At the rev-vdW-DF2 level, MnNiSe3S (Cm, No. 8) shows a V/N of 18.2 Å³ per atom.